Computed values

amorphous Si<sub>3</sub>N<sub>4</sub> with surface densities of 4.3 NH<sub>2</sub> and 4.3 NH per nm², reaction Mo(MeCp)(CO)2(NO) → Mo(MeCp)(CO)(NO)* + CO (Mo(MeCp)(CO)2(NO) = dicarbonyl(methylcyclopentadienyl)(nitrosyl)molybdenum) at a full inhibitor layer of acetic acid (bound by AcOH + NH2* → C2H3O2* + NH3; 4.3 per nm²), less one molecule per cell,, surface cell area 1.16 nm² by r2SCAN+rVV10 (remark: one patch of a glass that a learned potential made; the slab has a lower form) → Bader charge of the reacting N atom at the transition state -1.86 e, Bader charge of the reacting Mo atom at the transition state 1.59 e, Bader charge of the reacting C atom at the transition state 1.01 e